- ordered Hf0.75Zr0.25S2, Te replacing S (next to 2 Hf and 1 Zr) in a sheet, 1 in 24: GGA-PBEsol valence band maximum below the vacuum level 6.11 eV
- BaCu2Se2 [Pnma], (010) surface, 8.3 Å film: r²SCAN valence band maximum below the vacuum level 3.74 eV
- rhombohedral LaCsTe2 [R3m], (11-20) facet, 9.3 Å film: HISS valence band maximum below the vacuum level 4.93 eV
- rhombohedral ordered Hf0.25Zr0.75S2 [R-3m], 2D form, 3 layers: rev-vdW-DF2 valence band maximum below the vacuum level 6.55 eV
- monoclinic VLiSi2O6 [C2/c], (001) facet, 9.9 Å film: r2SCAN+D3(BJ) valence band maximum below the vacuum level 5.44 eV
- monoclinic TaCoBaO5 [C2/c], (010) facet, 9.5 Å film: HSE03 valence band maximum below the vacuum level 6.11 eV
- Ge3Si2C [I-4m2], (100) surface, 5.5 Å film, hydrogen-capped: DFT-LDA valence band maximum below the vacuum level 4.27 eV
- monoclinic ordered Sc0.25In0.5Ga0.25N [Cm], (010) facet, 8.0 Å film: HISS valence band maximum below the vacuum level 4.88 eV
- Mg6Si2N [Fm-3m], (111) surface, 9.8 Å film: BEEF-vdW valence band maximum below the vacuum level 4.11 eV
- monoclinic lanthanum orthoantimonate [C2/c], (001) facet, 4.1 Å film: HLE16 valence band maximum below the vacuum level 7.07 eV
- monoclinic CoI2O6 [P2_1], (100) facet, 10.8 Å film: GGA-PBEsol valence band maximum below the vacuum level 4.97 eV
- monoclinic HgPb2O2Cl2 [C2/m], (110) facet, 11.0 Å film: HSE valence band maximum below the vacuum level 6.81 eV
- orthorhombic ordered In0.5Al0.5As0.5Sb0.5 [Pmn2_1], (110) facet, 15.0 Å film: optB86b-vdW valence band maximum below the vacuum level 5.03 eV
- Y2ScAlO6 [R-3], (11-20) surface, 5.5 Å film: HSE03 valence band maximum below the vacuum level 6.85 eV
- Sr2HfSnO6 [I4/m], (100) surface, 8.5 Å film: PBE0@PBE valence band maximum below the vacuum level 7.68 eV
- CdZn2Se3 [P21/m], sheet, 1 layer: r2SCAN+D3(BJ) valence band maximum below the vacuum level 6.26 eV
- trigonal AsSeCl [P3m1], 2D form, 2 layers: mTASK (remark: doubtful) valence band maximum below the vacuum level 4.22 eV
- CdNaRbO2, (001) slab, about 7 Å thick (on the ordered crystal's own axes), with Tl for the outermost Rb: GGA-PBEsol valence band maximum below the vacuum level 4.46 eV
- Bi3SbS2Te4 [Pm], sheet, 2 layers: rVV10 (remark: doubtful) valence band maximum below the vacuum level 4.97 eV
- vanadium(IV) selenide, 2D form: HLE16 valence band maximum below the vacuum level 7.24 eV
- orthorhombic TlKSe3 [Cmc2_1], (110) facet, 12.0 Å film: HSE valence band maximum below the vacuum level 5.09 eV
- monoclinic VRb2F2Cl4 [C2/m], (110) facet, 22.4 Å film: HSEsol valence band maximum below the vacuum level 7.62 eV
- DySBr [Pmmn], sheet, 2 layers: r2SCAN+D3(BJ) valence band maximum below the vacuum level 6.72 eV
- Cu2GeS2Te [Imm2], (100) surface, 7.8 Å film: GGA-PBEsol valence band maximum below the vacuum level 4.99 eV